Computed values

According to r2SCAN+rVV10, Cs2Sc2PaS6 (space group C2/m) has a hole effective mass along [100] of 21 m₀ and a b-axis hole mass mh,b of 32 m₀.
According to r2SCAN+U+rVV10, Cs3CdMn2Cl9 (space group P-3m1, #164) has a m* of holes parallel to the (001) plane of 3.1 m₀ and a hole effective mass along the c axis of 8.6 m₀.
According to r2SCAN+rVV10, VSe3 (space group P21/m) has a b-axis hole mass mh,b of 0.95 m₀, a hole effective mass mh* at 3° from [001] of 1.7 m₀ and a hole effective mass at 3 degrees from the direction perpendicular to the bc plane of 7.5 m₀.
At the DFT (r2SCAN) level, CuIrSiS4 (space group Imma, #74) shows a b-axis hole mass mh,b of 0.71 m₀, a hole effective mass along [100] of 1.8 m₀ and a hole effective mass along the c axis of 1.9 m₀.
At the DFT (r2SCAN) level, Na2NpO4 (space group Pbam) shows a b-axis hole mass mh,b of 21 m₀ and a hole effective mass along [100] of 24 m₀.
At the r2SCAN+rVV10 level, Cd2SbBr (space group I-42d, #122) shows a m* of holes parallel to the (001) plane of 3.6 m₀ and a hole effective mass along the c axis of 1.5 m₀.
At the DFT (r2SCAN) level, double perovskite Sr2InOsO6 shows a mh* (⊥ ab plane) of 1.9 m₀, a b-axis hole mass mh,b of 2.9 m₀ and a hole effective mass along [100] of 3.2 m₀.
At the r2SCAN+rVV10 level, CsRe3S4Br2 (space group P2_1/c, #14) shows a mh at 4° to [100] of 2.1 m₀ and an effective mass of holes at 4° to the ab-plane normal of 22 m₀.